Calculated properties

With HSE06 hybrid DFT, we obtain for a Ge-on-O substitution (4-fold site) in In2Si2O7 (space group Fd-3m) (1 in 28) an a-axis length of 9.561 Å, an average nearest-neighbor distance at the 4-coordinate dopant site of 2.103 Å and a relative change in volume per atom of 4.790 %.
With r2SCAN meta-GGA, we obtain for a P-on-N substitution (site 3 of 5) in Ga7AlN5As3 (space group P1) (1 in 10) an a-axis length of 3.507 Å, a b of 6.088 Å, a c-axis lattice parameter of 12.19 Å, an average nearest-neighbor distance at the 4-coordinate dopant site of 2.315 Å and a relative change in volume per atom of 3.792 %.
Calculations on a slab cut parallel to the (110) plane of MgY2Au (about 8 Å thick) with DFT (PBEsol) yield an a-axis length of 5.176 Å, a b of 7.194 Å, a nearest-neighbor distance averaged over all atoms of 3.038 Å and a distance between the outermost atomic planes of 5.345 Å.
In experiments on LaCuS2 (monoclinic, P21/c), the density is 5.29 g/cm³ (single crystal, directly measured density). With HSE06 hybrid DFT, we obtain for LaCuS2 (space group Pnma) an a-axis length of 14.40 Å, a b of 4.146 Å, a c-axis lattice parameter of 6.331 Å, a ρ of 4.684 g cm⁻³, a nearest-neighbor distance averaged over all atoms of 2.452 Å and a separation of the closest pair of atoms of 2.318 Å.